Calculated properties

transition-state theory on r2SCAN+rVV10 gives the reaction MoCl5 → MoCl4* + Cl* at a full inhibitor layer of butanethiol (bound by BuSH + OH* → C4H9S* + H2O; 2.7 per nm²), less one molecule per cell, on amorphous TiO2 surface with an OH density of 4.1 nm⁻² (surface cell area 1.46 nm², p = 10 Pa) (remark: not checked against measurements; from a constrained structure, not a true saddle; one patch of a glass that a learned potential made; the top may be a constrained point on the way into the layer; with estimated vibrations) a log10 A (s⁻¹), reaction from the adsorbed state, 400 °C of 13.2 and a log10 of the first-order rate constant for reaction of the adsorbed species, in s⁻¹, at 400 °C of 3.4.
r2SCAN ΔSCF on r2SCAN+rVV10 geometries predicts that a surface Si atom (bonded to 3 Si, and to O of the adsorbate; 0.4 Å below the adsorbate-free surface's top heavy atom) beside reacted W(CO)6 (split into C5O5W (on Si) and CO (on Si)) on bare Si(100), with buckled dimers (p(2×2)) (coverage 0.85 per nm²) (remark: its lab check passed, but had no case like this; other products may be lower) has a BE(Si 2p3/2) relative to E_vac of the surface prior to adsorption (single-line experimental calibration) of 105.22 eV, a Si 2p3/2 core-level shift with respect to the substrate line of 0.97 eV, an initial-state part of BE(Si 2p3/2) − BE(substrate Si 2p3/2) of 0.88 eV and a ΔBE_final(Si 2p3/2) vs. substrate peak of 0.09 eV.
optB88-vdW//rev-vdW-DF2 predicts that NH3* dissociation into NH2* + H* on the Ir(111) surface at an acac coverage of 3.1 nm⁻² (1.61 nm² cell, acac: acetylacetonate) (remark: not checked against measurements; the layer rearranges into a higher form than its reference, and a lower one may exist; the layer rearranges into a lower form than its reference; the layer has a lower arrangement that the search missed; the search may have missed a lower arrangement of the layer) has a Δ_rE for separately adsorbed species of 0.65 eV.
DFT (PBEsol) predicts that D019 Ir3W (DFT-r2SCAN optimised crystal structure) has a resistivity–mean free path product for transport along a, constant-λ approximation of 11.4 ×10⁻¹⁶ Ω m², a ρ₀λ product along c (constant mean free path approximation) of 8.68 ×10⁻¹⁶ Ω m² and a product of bulk resistivity and electron mean free path ρ_0λ (constant λ, conductivity averaged over directions) of 10.3 ×10⁻¹⁶ Ω m².
PBEsol + Boltzmann transport with a constant mean free path predicts that Ni6MgGe6 (No. 191) (DFT-r2SCAN optimised crystal structure) (remark: the same calculation in r2SCAN missed its lab check; so anisotropic that a polycrystal's value can lie far from the mean) has an apparent Hall density at T = 295 K based on the magnitude of the average R_H of 2.18 ×10²² cm⁻³ and a μ_H/λ at 295 K (mean free path λ in nm) of 2.26 cm²/Vs.
rev-vdW-DF2//r2SCAN+rVV10 gives the etch step (*O)3SiF + CHF3(g) → (*O)2SiF2 + *OCHF2 (CHF3 breaking the Si-O back bond) on low-cristobalite SiO2(101) surface with 4.9 F per 100 Å² (1.63 nm² supercell) (remark: not checked against measurements) a pre-reaction adsorption energy (negative = favorable) of -0.20 eV, a ΔE (separated reactants → product) of 0.58 eV and a net energy change from non-interacting reactants to product at the preferred site among those tested of 0.48 eV.
r2SCAN meta-GGA predicts that Sn on Ta's site in amorphous Ta75Si25 (mean over sites) (remark: a learned potential made the glass) has a q_Bader(Sn) of -0.46 e, a volume of the Bader basin of Sn of 19.9 Å^3, a local magnetic moment of Sn of 0.0 μB and a nearest-neighbor distance of Sn of 2.60 angstrom.
rev-vdW-DF2 gives Cr substituting for N in free-standing single-layer h-BN (remark: such values missed their lab check) a double donor level (2+/1+) above E_v of -1.75 eV, a vacuum-referenced (+2/+1) charge transition level of -7.72 eV, a donor level (1+/0) above E_v of 0.64 eV, a vacuum-referenced (+1/0) charge transition level of -5.33 eV, an acceptor level (0/1−) above E_v of 3.49 eV and a vacuum-referenced (0/-1) charge transition level of -2.49 eV.
HSE06 hybrid DFT gives a carbon antisite on the silicon site (C(Si)) in 4H-silicon carbide (charge-state-specific ground-state geometry) (remark: not checked against measurements) a change in defect formation energy at -1.5% volumetric strain under hydrostatic deformation, charge state 0 of -223 meV, a change in defect formation energy at +1.5% volumetric strain under hydrostatic deformation, charge state 0 of 215 meV, a change in defect formation energy at -2% biaxial strain in the (001) plane for charge state 0 of -561 meV, a change in defect formation energy at +2% biaxial strain in the (001) plane for charge state 0 of 498 meV, a ΔE_f (q = 0) at -1% strain under uniaxial stress along [100] of -107 meV and a ΔE_f (q = 0) at +1% strain under uniaxial stress along [100] of 104 meV.
r2SCAN meta-GGA gives an O atom (bonded to 1 In and 2 Ga; 3.51 Å from the defect) at interstitial H (charge -1; as a hydroxyl; nearest metals Ga at 2.4 Å, Zn at 2.5 Å, Ga at 3.1 Å, Ga at 3.6 Å and Zn at 3.6 Å) in underdense amorphous InGaZnO4 of density 5.24 g/cm³ (remark: such values missed their lab check; a learned potential made the glass; it may ionize in a larger cell; metals trap two of the electrons, and in HSE06 such forms are almost never as stable as charge +1; includes a lasting rearrangement of the glass) a ¹⁷O quadrupolar coupling constant C_Q of 4.68 MHz and an asymmetry η_Q of the quadrupole coupling tensor of 0.38.
RPBE ΔSCF on r2SCAN+rVV10 geometries gives an F atom (bonded to Al of the surface) of reacted CF2 (split into CF (on Ru) and F (on Al)) on RuAl(110) (clean surface) (1.00 nm⁻² coverage) (remark: its lab check passed, but had no case like this; other products may be lower) an E_B(F 1s) (E_F = 0, calibrated to one experimental line) of 684.14 eV.
LDA + Kubo-Greenwood on PBEsol geometries gives a random distribution of nitrogen vacancies in ditantalum nitride (No. 164) (3.0 defects per 100 lattice sites, i.e. 9% of the N sublattice, static lattice, directionally averaged) (remark: not checked against measurements; over 15% unsure, as the sampled cells differ) a residual electrical resistivity of 49.8 μΩ cm and a concentration-normalised residual resistivity of the defects of 16 μΩ cm per % of sites.
LAK ΔSCF on r2SCAN geometries predicts that a hydroxyl's O at an O vacancy holding two H (charge +2) in In-Ga-Zn oxide (amorphous, 4:2:3 metal atomic ratio) (remark: a learned potential made the glass; without the cell's charged background, about 0.2 eV higher per unit of positive charge) has a mean shift in O 1s core-electron binding energy (ΔCEBE) across 6 sites, measured from the oxygen average in the defect-free film of 1.80 eV, a lowest of 6 site-resolved oxygen 1s binding-energy shifts, with the oxygen mean in the defect-free film taken as zero of 1.36 eV and an O 1s binding energy minus its mean over O atoms in the defect-free film, highest of 6 sites of 2.24 eV.
DD-r2SCAN gives a gold-on-indium substitution (Au(In)) in cubic indium phosphide (No. 216) (μ_tot(q = -1) = 1 μB, μ_tot(q = -2) = 0 μB) (remark: such values missed their lab check) a Franck–Condon relaxation energy in charge state -1 after a vertical transition from charge state -2 of 0.14 eV, a Huang–Rhys factor S for relaxation in charge state -1 from the geometry of charge state -2 of 9.8, a ħΩ (charge -1, -1/-2 configuration coordinate) of 12 meV, a Franck–Condon relaxation energy in charge state -2 after a vertical transition from charge state -1 of 0.14 eV, a Huang–Rhys factor S for relaxation in charge state -2 from the geometry of charge state -1 of 10 and a ħΩ (charge -2, -1/-2 configuration coordinate) of 12 meV.
r2SCAN meta-GGA predicts that MoSi2 (I4/mmm) (C11b structure, under a constant hydrostatic pressure of 4 GPa, in tension along [100], other stresses relaxed, stress and strain counted from the hydrostatic state) has an enthalpy per atom at 1% tensile strain relative to zero strain of 1.6 meV per atom, an enthalpy per atom at 2.5% tensile strain relative to zero strain of 9.9 meV per atom, an enthalpy per atom at 5% tensile strain relative to zero strain of 37.9 meV per atom, an enthalpy per atom at 7.5% tensile strain relative to zero strain of 81.5 meV per atom, an enthalpy per atom at 10% tensile strain relative to zero strain of 138.5 meV per atom and an enthalpy per atom at 12.5% tensile strain relative to zero strain of 206.5 meV per atom.
LAK on r2SCAN geometries gives an O vacancy holding one H (charge 0; with one electron trapped on metals) in In-Ga-Zn oxide (amorphous, 1:3:6 metal atomic ratio) (remark: not checked against measurements; a learned potential made the glass; such forms are almost never the stable ones; some sites may ionize in a larger cell) a total In, Ga and H hyperfine broadening of the ESR signal (1σ), average of 14 sites of 56.4 mT, a standard deviation σ of the entire electron paramagnetic resonance spectrum due to indium, gallium and hydrogen hyperfine splittings, smallest of 14 sites of 2.8 mT, a second-moment width √M_2 of the whole EPR spectrum from In, Ga and H hyperfine couplings (highest of 14 sites) of 109.9 mT and a SD (1σ) of the rms width of the whole EPR hyperfine pattern (In, Ga and H nuclei, 14 sites) of 39.6 mT.
PBEsol on r2SCAN+rVV10 geometries gives a free-standing (110) film of 6 cation layers cut from tetragonal (P42/nmc) HfO2 (indexed on a 3.6 × 3.6 × 5.2 Å cell, with 2 HF taken up on each face per 26 Å² cell) (remark: not checked against measurements) a relative energy of the parent bulk polymorph, referenced to bulk monoclinic P21/c of 134.8 meV per cation.
DFT (PBEsol) predicts that monoclinic (P21/c) Hf0.5Zr0.5O2 with N on 1.56% of the anion sites and F on 1.56% of the anion sites (no applied stress, one SQS realization with cell contents Hf16Zr16O62NF) (remark: not checked against measurements) has a mean high-frequency relative permittivity of 5.14.
r2SCAN+rVV10//rev-vdW-DF2 gives Al(CH3)I on the (110) surface of molybdenum (remark: the same calculation in rev-vdW-DF2 missed its lab check; an adsorbate has partly split; a pose with a barely broken bond is lower; some starts fell apart, so it may be short-lived) a formation energy w.r.t. Al(s) + CH4(g) + HI(g) + H2(g) of -3.19 eV.
RPBE//r2SCAN+rVV10 predicts that the removal of one surface atom as AlCl3(g) on initially clean Al(110) after adsorption of 6.7 Cl atoms per nm² (surface unit cell of 0.90 nm²) (remark: not checked against measurements; an upper bound) has a removal energy at the easiest site found, with any ligands taken from the surface of 0.52 eV.
scalar-relativistic Hartree-Fock predicts that an isolated pair of neutral Te and Os atoms (lowest electronic state found, spin-unrestricted) (remark: unlike r2SCAN's) has a N↑ − N↓ at 0.45 Å separation of 2, a N↑ − N↓ at 0.6 Å separation of 2, a N↑ − N↓ at 1.6 Å separation of 2, a N↑ − N↓ at 1.8 Å separation of 4 and a N↑ − N↓ at 2 Å separation of 4.
scalar-relativistic LDA predicts that a neutral S atom interacting with a neutral Cs atom in vacuum (lowest state found, E(AB) − E(A) − E(B)) (remark: not checked against measurements) has a two-body interaction energy at 0.25 Å separation of 9095.4 eV, a two-body interaction energy at 0.3 Å separation of 6044.3 eV, a two-body interaction energy at 0.35 Å separation of 4078.3 eV, a two-body interaction energy at 0.4 Å separation of 2856.7 eV, a two-body interaction energy at 0.45 Å separation of 2075.3 eV and a two-body interaction energy at 0.5 Å separation of 1556.7 eV.
r2SCAN+rVV10 gives ClF3 adsorbed on amorphous Si3N4 with 4.3 NH2 and 4.3 NH per nm² (coverage 0.86 per nm², intact) (remark: one small patch, and a learned potential made the glass; the surface is metastable, as it has a lower form; at best metastable, as a reacted form is lower in r2SCAN+rVV10) a q_ads (Bader, net) of -0.50 e and a vacuum level shift upon adsorption of 0.96 eV.
r2SCAN meta-GGA predicts that wurtzite ZnO with Li on 4.17% of the cation sites and B on 4.17% of the cation sites (stress-free, one quasi-random Zn44Li2B2O48 cell) (remark: the same calculation in HSE06 missed its lab check) has a calculated VBM–CBM gap (counting any defect levels) of 1.3 eV.